DFT results

SrHfO₃ (strontium hafnate) [Pnma, no. 62] by DFT (r2SCAN) → crystal density 7.64 g/cm^3, formation energy with respect to competing phases -49 meV/atom, crystal binding energy relative to isolated atoms 6.99 eV/atom [experiment: density 7.6 g/cm³ (orthorhombic perovskite)]